DFT results

When PbAg2GeO4 in I222 (pressurized to 16 GPa) is calculated with r2SCAN meta-GGA, the longest distance from Ag to its first shell of neighbours is 2.227 Å and the change in volume is -12.15 %.
We ran r2SCAN meta-GGA on LaCuAg3Si2 in Amm2 (ε_biax = -1.5% in the (001) plane) and found that its longest distance from Ag to its first shell of neighbours is 2.966 Å and its strain normal to the (001) plane is 1.813 %.
When Ag2O3 in Fdd2 (ε_biax = +1% in the (100) plane) is calculated with r2SCAN meta-GGA, the longest distance from Ag to its first shell of neighbours is 2.047 Å and the strain normal to the (100) plane is -0.742 %.
When CuAg5Sn2 in Pm (under uniaxial strain of -1% in the [001] direction) is calculated with r2SCAN meta-GGA, the longest distance from Ag to its first shell of neighbours is 3.054 Å.
When RhAgCu5Al in Pmm2 (+3.38% [010]/[001] shear strain) is calculated with r2SCAN meta-GGA (remark: doubtful), the longest distance from Ag to its first shell of neighbours is 2.746 Å.
When Au8Ag3 in C2/m (ε_biax = -3% in the (001) plane) is calculated with r2SCAN meta-GGA, the longest distance from Ag to its first shell of neighbours is 3.048 Å and the strain normal to the (001) plane is 4.992 %.
We ran r2SCAN meta-GGA on Ag5Sn2 in P-1 (ε_biax = +0.8% in the (010) plane) and found that its longest distance from Ag to its first shell of neighbours is 3.193 Å and its strain normal to the (010) plane is -1.013 %.
When Ag2GeS3 in Cc (ε_biax = -1.5% in the (001) plane) is calculated with DFT (PBEsol), the longest distance from Ag to its first shell of neighbours is 2.548 Å and the strain normal to the (001) plane is 1.579 %.
We ran r2SCAN meta-GGA on Ni12AlAgCu2 in P-1 and found that its longest distance from Ag to its first shell of neighbours is 2.583 Å.
When AgF2 in Cmce (ε_biax = +0.5% in the (010) plane) is calculated with r2SCAN+D3(BJ), the longest distance from Ag to its first shell of neighbours is 2.084 Å and the strain normal to the (010) plane is -0.445 %.
We ran DFT (PBEsol) on AgFeSnSe4 in Imma (ε_biax = +1% in the (001) plane) and found that its longest distance from Ag to its first shell of neighbours is 2.604 Å and its strain normal to the (001) plane is -1.231 %.
When Ag3PSe4 in Pmn21 is calculated with r2SCAN meta-GGA, the longest distance from Ag to its first shell of neighbours is 3.249 Å.
We ran HSE06 hybrid DFT on CsRbAg6Te4 in C2/m (under uniaxial strain of +1.6% in the [001] direction) and found that its longest distance from Ag to its first shell of neighbours is 3.141 Å and its mean transverse strain is -0.626 %.
When Ru4Cu3Ag2 in Imm2 (pressurized to 6 GPa) is calculated with r2SCAN meta-GGA, the longest distance from Ag to its first shell of neighbours is 2.808 Å and the change in volume is -2.727 %.
When CoAg2Ni6Cu6 in Fmm2 is calculated with DFT (PBEsol), the longest distance from Ag to its first shell of neighbours is 2.703 Å.
When Ag4Au5Zn in P2/m (under uniaxial strain of -0.5% in the [100] direction) is calculated with r2SCAN meta-GGA, the longest distance from Ag to its first shell of neighbours is 3.088 Å.
When La2Pt3Ag3 in Amm2 (ε_biax = +3.6% in the (001) plane) is calculated with r2SCAN meta-GGA, the longest distance from Ag to its first shell of neighbours is 3.432 Å and the strain normal to the (001) plane is -5.632 %.
When Ag4Au4Al in Cm (ε_biax = -1% in the (001) plane) is calculated with r2SCAN meta-GGA, the longest distance from Ag to its first shell of neighbours is 2.982 Å and the strain normal to the (001) plane is 1.652 %.
We ran DFT (PBEsol) on Au8AgSn2 in C2/m (under uniaxial strain of -1% in the [100] direction) and found that its longest distance from Ag to its first shell of neighbours is 2.930 Å and its mean transverse strain is 0.398 %.
When Pd4Ag5 in C2/m (ε_biax = +0.75% in the (001) plane) is calculated with r2SCAN meta-GGA, the longest distance from Ag to its first shell of neighbours is 2.867 Å and the strain normal to the (001) plane is -0.883 %.
We ran r2SCAN meta-GGA on RbAg3I6 in Cmmm (pressurized to 3 GPa) and found that its longest distance from Ag to its first shell of neighbours is 2.972 Å and its change in volume is -11.21 %.
We ran r2SCAN meta-GGA on Ag2ZnSiSe2Te2 in C2 (under uniaxial strain of +1% in the [100] direction) and found that its longest distance from Ag to its first shell of neighbours is 2.768 Å and its mean transverse strain is -0.387 %.
We ran r2SCAN meta-GGA on Ni2AgCu6Sn3 in Imm2 (pressurized to 10 GPa) and found that its longest distance from Ag to its first shell of neighbours is 2.735 Å and its change in volume is -6.148 %.
When Ag2InSeS2 in Cc (ε_biax = +2% in the (001) plane) is calculated with r2SCAN meta-GGA, the longest distance from Ag to its first shell of neighbours is 2.631 Å and the strain normal to the (001) plane is -2.188 %.
We ran HSE06 hybrid DFT on AgSbS2 in Pnma (ε_biax = +1% in the (010) plane) and found that its longest distance from Ag to its first shell of neighbours is 2.615 Å and its strain normal to the (010) plane is -0.597 %.
We ran HSE06 hybrid DFT on RaAg2SiS4 in I222 and found that its longest distance from Ag to its first shell of neighbours is 2.484 Å.
We ran r2SCAN meta-GGA on Ag3HfF7 in Cm (under uniaxial strain of -1.2% in the [100] direction) and found that its longest distance from Ag to its first shell of neighbours is 2.952 Å and its mean transverse strain is 0.524 %.
We ran HSE06 hybrid DFT on Ag2SnSSe2 in Cmc21 and found that its longest distance from Ag to its first shell of neighbours is 2.715 Å.
We ran HSE06+D3 on AgAuCl4 in C2/m (+4.5% uniaxial strain along [001]) and found that its longest distance from Ag to its first shell of neighbours is 2.696 Å and its mean transverse strain is -1.187 %.
When LiAgAl2Sn2Se8 in Imm2 (under uniaxial strain of +1.5% in the [001] direction) is calculated with r2SCAN meta-GGA, the longest distance from Ag to its first shell of neighbours is 2.616 Å and the mean transverse strain is -0.571 %.
We ran r2SCAN meta-GGA on Ag4Al3GaTe8 in Cm (under uniaxial strain of -1.5% in the [001] direction) and found that its longest distance from Ag to its first shell of neighbours is 2.833 Å and its mean transverse strain is 0.495 %.
We ran r2SCAN meta-GGA on Ag2ZnSiO4 in Pc (ε_biax = +1.5% in the (010) plane) and found that its longest distance from Ag to its first shell of neighbours is 2.530 Å.